First-principles data

PBEsol predicts that monoclinic RbAg2TlSe2 (C2/m) has an energy relative to the P-3m1 order with 25% unlike pairs of 13.48 meV/atom.